Q: What does GGA-PBEsol give for Zr diffusion along the Cu(111)/Ru(0001) coincidence interface (domain matching at 13:12 surface unit cells, 16.1° twist, Ru carrying strains of -2.7% and -2.7%) (remark: the same calculation in r2SCAN missed its lab check; an idealized interface)?
A: The energy of the substitutional Zr above the most stable state of Zr there is 0.00 eV and the energy of the pair of substitutional Zr and a vacancy on Cu sites above the most stable state of Zr there is 0.63 eV.

Q: What does RPBE give for Zr diffusion along the Σ9 (221)[1-10] symmetric tilt grain boundary in fcc Cu (remark: the same calculation in r2SCAN missed its lab check)?
A: The energy of the substitutional Zr above the most stable state of Zr there is 0.15 eV, the energy of the pair of substitutional Zr and a vacancy on Cu sites above the most stable state of Zr there is 0.00 eV and the energy of the Zr interstitial or interstitialcy above the most stable state of Zr there is 0.85 eV.